{"compound": "amorphous InGaZnO4 (cooled at 270 K/ps)", "system": "Ga atom (bonded to 4 O; 3.94 Å from the defect) at interstitial H (charge -1; as a hydroxyl; nearest metals In at 2.6 Å, In at 2.7 Å, Ga at 2.8 Å, In at 2.8 Å and In at 3.0 Å)", "method": "r²SCAN", "remark": "such values missed their lab check; a learned potential made the glass; metals trap two of the electrons, and in HSE06 such forms are almost never as stable as charge +1; includes a lasting rearrangement of the glass", "quadrupole coupling C_Q of ⁷¹Ga [MHz]": 11.7, "field-gradient asymmetry η": 0.87}